Calculated properties

| Crystal | Space group | Case | Functional | Remark | Defect formation enthalpy ΔHf [eV] |
|---|---|---|---|---|---|
| In2Pt5 | Cccm, No. 66 | neutral In_Pt defect (site 1 of 3), supercell of 28 atoms, under platinum-rich conditions | HSE06 | doubtful: it includes the strain energy of another functional's geometry | 1.7 |
| Sc2InF7 | Cmmm | neutral F vacancy (site 1 of 3), 30-atom cell, from the pure elements | PBEsol | - | 6.1 |
| Ge2Si5C5Sn2 | R3m, No. 160 | neutral Cu_i defect, vs. pure elements, 42 atoms/cell | r²SCAN+SOC | doubtful: it includes the strain energy of another functional's geometry | 1.9 |
| Pt3ZrTeSe7 | P3m1 | neutral Pt vacancy (site 3 of 3), 36-atom cell, from the pure elements | PET-MAD-S 1.6 (machine-learned potential) | doubtful: it includes the strain energy of another functional's geometry | 2.9 |
| Ga3N2P | R3, No. 146 | neutral O_i defect, vs. pure elements, 24 atoms/cell | PBEsol | - | -0.7 |
| ordered Hf0.5Ti0.5SeTe | P-3m1, No. 164 | neutral Se_Te defect, vs. pure elements, 54 atoms/cell | optB86b-vdW | doubtful: it includes the strain energy of another functional's geometry | -0.8 |
| MgCdZn2O4 | Cmmm | neutral Mg-on-Cd antisite, 32-atom cell, from the pure elements | PET-OMat-S (machine-learned potential) | - | -3.6 |
| Ga3CaBa3 | P6_3/mmc, No. 194 | neutral Ga_i defect, vs. pure elements, 42 atoms/cell | HSE06 | doubtful: it includes the strain energy of another functional's geometry | 0.6 |
| Sn6Nb6Sr | P6/mmm, No. 191 | neutral V_Sn defect (site 3 of 3), vs. pure elements, 26 atoms/cell | PBEsol | - | 3.4 |
| Ga5ZnSc | P4/mmm, No. 123 | neutral V_Ga defect (12-fold site), vs. pure elements, 28 atoms/cell | HSE06 | doubtful: it includes the strain energy of another functional's geometry | 0.2 |
| ordered In0.5Ga0.5P0.875As0.125 | P1, No. 1 | neutral V_In defect (site 1 of 4), vs. pure elements, 32 atoms/cell | PET-OMat-S (machine-learned potential) | - | 3.6 |
| Pt2SnS4Se2 | P3m1, No. 156 | neutral V_S defect (site 4 of 4), vs. pure elements, 36 atoms/cell | PET-MAD-S 1.6+D3(BJ) (machine-learned potential) | - | 2.8 |
| ZnCuPdLa | R3m, No. 160 | neutral Cu_Pd defect, vs. pure elements, 32 atoms/cell | HSE06 | doubtful: it includes the strain energy of another functional's geometry | 1.3 |
| Zn2ScGe | P4/mmm, No. 123 | neutral H_i defect, vs. pure elements, 32 atoms/cell | HSE06 | doubtful: it includes the strain energy of another functional's geometry | 0.4 |
| MgTa3B8 | P6/mmm | neutral Ta vacancy (site 2 of 2), 48-atom cell, from the pure elements | r2SCAN | doubtful | 2.2 |
| In4GaAl3N8 | Pm | neutral In vacancy (site 3 of 4), 32-atom cell, from the pure elements | HSE06 | doubtful: it includes the strain energy of another functional's geometry | 6.3 |
| Al5GaP3As3 | Pmm2, No. 25 | neutral V_P defect (site 3 of 3), vs. pure elements, 24 atoms/cell | r2SCAN | - | 3.9 |
| AgPd12Y3 | P4/mmm, No. 123 | neutral V_Pd defect (site 1 of 5), vs. pure elements, 32 atoms/cell | r2SCAN | - | 1.7 |
| LiH3O2 | C2/m, No. 12 | neutral V_H defect (site 2 of 2), vs. pure elements, 48 atoms/cell | r²SCAN+D4 | doubtful: it includes the strain energy of another functional's geometry | 3.1 |
| Mg2SrN2 | P4mm, No. 99 | neutral V_Sr defect, vs. pure elements, 30 atoms/cell | MACE-MPA-0 (machine-learned potential) | - | 1.6 |
| Ta2O5 (tantalum pentoxide) | Cmcm, No. 63 | neutral H_i defect, supercell of 42 atoms, under oxygen-rich conditions | BLYP | doubtful: it includes the strain energy of another functional's geometry | 0.5 |
| CsPbI3 | Cmcm | neutral I-on-Pb antisite, 30-atom cell, from the pure elements | HSE06 | doubtful: it includes the strain energy of another functional's geometry | 4.1 |
| Al5CoTaTi3 | P4mm, No. 99 | neutral Al_Ti defect (site 2 of 3), vs. pure elements, 40 atoms/cell | r²SCAN-L | doubtful: it includes the strain energy of another functional's geometry | 0.4 |
| Sn4AsSeS2 | P2/m, No. 10 | neutral V_S defect (site 1 of 2), vs. pure elements, 32 atoms/cell | HSE06 | doubtful: it includes the strain energy of another functional's geometry | 1.0 |
| ordered Mg0.25Zn0.75Cu | P4/mmm, No. 123 | neutral V_Zn defect (site 2 of 3), vs. pure elements, 32 atoms/cell | HSE06 | doubtful: it includes the strain energy of another functional's geometry | 1.6 |
| AlAg12Mg3 | P4/mmm, No. 123 | neutral V_Ag defect (site 4 of 5), vs. pure elements, 32 atoms/cell | PBEsol | - | 0.9 |
| Sb4SeTe5 | - | neutral Te vacancy (site 2 of 3) in a sheet, 20-atom cell, from the pure elements | AM05 | doubtful: it includes the strain energy of another functional's geometry | 1.3 |
| WZrN | P4/nmm, No. 129 | neutral V_Zr defect, vs. pure elements, 24 atoms/cell | SevenNet-l3i5 (machine-learned potential) | - | 2.3 |
| Ga2In9Mg | P4/mmm, No. 123 | neutral Ar_i defect, vs. pure elements, 24 atoms/cell | HSE06 | doubtful: it includes the strain energy of another functional's geometry | 2.0 |
| WNbS2Se2 | Cm, No. 8 | neutral V_S defect (site 4 of 4), vs. pure elements, 24 atoms/cell | vdW-DF3-opt1 | doubtful: it includes the strain energy of another functional's geometry | 3.8 |
| LaPO4 | P21/c | neutral La vacancy, 24-atom cell, from the pure elements | MACE-MPA-0+D3(BJ) (machine-learned potential) | - | 15.3 |
| Al6Zn2Ni | P31m, No. 157 | neutral V_Zn defect, vs. pure elements, 27 atoms/cell | LDA | doubtful: it includes the strain energy of another functional's geometry | 1.2 |